First-principles data

LAK on r²SCAN geometries run on non-crystalline InGaZnO4, Zn atom (neighbours O at 1.92, 1.96 and 1.97 Å; nearest metal Ga at 2.94 Å; 1.75 Å from the defect) with the most spin in its sphere at an O vacancy (charge +1; the missing O was bonded to 3 In and 1 Zn; nearest metals Zn at 1.8 Å, In at 2.2 Å, In at 2.4 Å, In at 2.5 Å and Zn at 3.0 Å) (remark: a learned potential made the glass; this form is never the stable one in HSE06) finished: N_s↑ − N_s↓ in the atom's PAW sphere = 0.071 electrons, p component of the local spin magnetization in the PAW sphere = 0.062 electrons, d component of the site-projected spin magnetisation (PAW sphere) = -0.001 electrons